| compound | symmetry | case | functional | remark | result |
|---|---|---|---|---|---|
| SiC | P63mc | O on C's site at the quadruple Shockley stacking fault (4,4) on (0001), 4H polytype, Zhdanov numbers counted towards the Si face, charge 0, relative to its cubic site in the bulk | r²SCAN (VASP) | not checked against measurements; a lower structure may be missing | site energy at 0.9 Å from the fault center toward the cation face (hexagonal stacking) 0.058 eV; site energy E_site in cubic (ABC) stacking at a distance of 1.6 Å from the central plane of the fault in the anion-face direction -0.068 eV; segregation energy in a cubic-stacked layer 3.5 Å from the fault centre towards the cation face -0.269 eV; site energy E_site in cubic (ABC) stacking at a distance of 4.1 Å from the central plane of the fault in the anion-face direction -0.263 eV; site energy at 14.2 Å from the fault center toward the anion face (hexagonal stacking) 0.160 eV |
| scandium trialuminide | Pm-3m, No. 221 | Si solute atom at an Sc lattice site, coherent TB on (111),, reflection twin boundary, value at this site minus that at its bulk site | PBEsol on rescaled r²SCAN geometries (VASP) | not checked against measurements; the reference site may not be converged | E_seg (0.0 Å from the fault midplane, coordinated by 12 Al) -0.152 eV; E_seg (2.3 Å from the fault midplane, coordinated by 12 Al) -0.164 eV |
| tungsten | Im-3m, No. 229 | Ru impurity on the (110) surface, (5 4 -1) vicinal without reconstruction, 11.6 Å wide terraces separated by steps running along [1-11], Ru–Ru spacing 8.2 Å parallel to the steps, with respect to Ru replacing an outermost-layer W atom midway between steps | PBEsol | not checked against measurements | site energy E_site of an impurity substituting for a host W atom in the step-edge row -0.36 eV; relative energy of the solute on a first-layer W lattice site at the base of the step 0.40 eV; relative energy of the step-bound adatom configuration (additional W atom taken at the bulk energy per atom) 0.07 eV; site energy as a terrace adatom (extra W atom referenced to the bulk) 0.37 eV |
| silver | Fm-3m, No. 225 | S solute atom at an Ag lattice site, coherent TB on (111),, ΔE = E(site) − E(bulk site) | RPBE on rescaled r²SCAN geometries (VASP) | not checked against measurements | E_seg (hexagonal stacking, 0.0 Å from the fault midplane) -0.014 eV; E_seg (cubic stacking, 2.4 Å from the fault midplane) -0.014 eV |
| rhodium | Fm-3m, No. 225 | Si impurity on the (111) surface, (332) vicinal, no reconstruction, step B (close-packed, triangular microfacet), 12.3 Å terraces, 1 Si/8.0 Å of step, vs. first-layer Si_Rh at mid-terrace | PBEsol | not checked against measurements | site energy E_site of an impurity substituting for a host Rh atom in the step-edge row -0.42 eV; relative energy of the solute on a first-layer Rh lattice site at the base of the step 0.32 eV; relative energy of the step-bound adatom configuration (additional Rh atom taken at the bulk energy per atom) -0.08 eV; site energy as a terrace adatom (extra Rh atom referenced to the bulk) 0.80 eV |
| germanium | Fd-3m, No. 227 | O interstitial at the (111) CTB, 0 charge state, referenced to its preferred site in the bulk | r²SCAN (VASP) | not checked against measurements | E_seg (0.0 Å from the fault midplane, coordinated by 2 Ge) -0.094 eV; E_seg (1.2 Å from the fault midplane, coordinated by 2 Ge) -0.063 eV; E_seg (3.3 Å from the fault midplane, coordinated by 2 Ge) 0.025 eV |